Computed values

According to r2SCAN meta-GGA, Pb substituting for Sb in Pt4Pd3Sb (C2/m) (1 in 4) has a unit cell dimension a of 5.661 Å, a unit cell dimension b of 5.661 Å, a c-axis lattice parameter of 8.372 Å, an average distance from the impurity site to the 12 nearest atoms of 2.849 Å and a per-atom volume change ΔV/V_0 of 0.498 %.